Computed values

| Crystal | System | Theory | Remark | Reaction enthalpy at 298 K [kJ/mol] |
|---|---|---|---|---|
| homogeneous gas-phase silylation step RhCl(PF3)2 + SiH2Cl2 → Rh(SiHCl2)(PF3)2 + HCl | - | PBE0-D3(BJ)//ωB97X-D3(BJ) | not checked against measurements; an atom bridges the metal and another atom in the product | -1.2 |
| gas-phase protolysis Ru(Me-amd)2(CO)2 + HI → Ru(Me-amd)I(CO)2 + HMe-amd | HMe-amd: N,N'-dimethylacetamidine, Me-amd: N,N'-dimethylacetamidinate | r2SCAN-D4//ωB97X-D3(BJ) (ωB97X-V for some structures) | the same calculation in ωB97M-V missed its lab check on transition metals' reaction enthalpies | -8.1 |
| gas-phase protonolysis of (EtCp)Rh(CO)2 by HCOOH, giving Rh(HCOO)(CO)2 and EtCpH | EtCpH: 1-ethylcyclopentadiene | r2SCAN-D4//ωB97X-D3(BJ) | the same calculation in ωB97M-V missed its lab check on transition metals' reaction enthalpies | 63.9 |
| the gas-phase protolysis WH2Cp2 + CH3SH → WH(CH3S)Cp2 + H2 | - | PBE0-D3(BJ)//ωB97X-D3(BJ) | the same calculation in ωB97M-V missed its lab check on transition metals' reaction enthalpies | -28.9 |
| the gas-phase protolysis Ta(CH3)Cl2I2 + HI → TaCl2I3 + CH4 | - | r2SCAN-D4//ωB97X-D3(BJ) | the same calculation in ωB97M-V missed its lab check on transition metals' reaction enthalpies | -126.8 |
| gas-phase oxidative addition IrCp + CH4 → IrH(CH3)Cp | - | CCSD(T)//ωB97X-D3(BJ) | the same calculation in ωB97M-V missed its lab check on transition metals' reaction enthalpies; strong spin-orbit coupling is left out | -229.4 |
| formation of SiH3N(CH2)(CH3) and OH from SiH3N(CH3)2 and a free O atom via gas-phase abstraction | - | r2SCAN-D4//ωB97X-D3(BJ) | - | -70.1 |
| gas-phase reaction SiCl(CH3)3 + HBr → SiBr(CH3)3 + HCl | - | CCSD(T)//ωB97X-D3(BJ) | - | 1.9 |